Simulation summary

With LDA on r²SCAN+rVV10 geometries, we obtain for the (21$\bar{3}$0) 180° domain wall in wurtzite MgTe (stepped IDB* (a kink each 2½ cells), propagating through movement of those kinks) (remark: not checked against measurements) a wall energy of 82.3 mJ/m² and a barrier for the whole wall to move one step of 54.4 mJ/m².

With HSE06 on r²SCAN geometries, we obtain for an In atom (neighbours O at 2.04, 2.14, 2.15 and 2.16 Å; nearest metal In at 3.21 Å; 2.18 Å from the defect) at an O vacancy (charge +1; the missing O was bonded to 4 In; nearest metals In at 2.0 Å, In at 2.2 Å, In at 2.3 Å, In at 2.7 Å and In at 3.4 Å) in amorphous In$_2$O$_3$ (a-In$_2$O$_3$) (remark: not checked against measurements; a learned potential made the glass; it may ionize in a larger cell; this method's Ga and In couplings were 30 to 70% too small in two measured radicals; the isotropic part lacks core polarization; this form is never the stable one in HSE06) an isotropic ¹¹⁵In hyperfine coupling of 914 MHz, a principal ¹¹⁵In hyperfine value (smallest in size) of 878 MHz, a principal ¹¹⁵In hyperfine value (middle in size) of 882 MHz and a principal ¹¹⁵In hyperfine value (largest in size) of 983 MHz.

With ωB97M-V//r²SCAN+rVV10, we obtain for adsorption system of AlCl3 on hydroxylated Y2O3(111) (bixbyite), 3.1 bridging OH nm^-2 (0.52 intact molecules per nm²) (remark: not checked against measurements; counts from the monomer, though the vapour can be largely dimers) an adsorption energy (negative if bound) of -4.16 eV.

With LAK on r²SCAN geometries, we obtain for a Ga atom (bonded to 4 O; 3.85 Å from the defect) at an O vacancy (charge 0; the missing O was bonded to 3 In and 1 Zn; nearest metals In at 1.5 Å, In at 2.0 Å, In at 2.4 Å, Zn at 2.5 Å and Zn at 3.1 Å) in amorphous InGaZnO$_4$ (a-InGaZnO$_4$) (remark: such values missed their lab check; a learned potential made the glass) a quadrupole coupling C_Q of ⁷¹Ga of -10.8 MHz.